Computed values

crystal & symmetry & theory & crystallographic density Dx [g/cm³] & signed distance to the hull of all other phases (positive above) [meV atom⁻¹] & total DOS at the Fermi energy [per eV per atom] \\
\hline
KNd2NiO5 & Immm & r2SCAN+U & 5.98 & 44 & 0.31 \\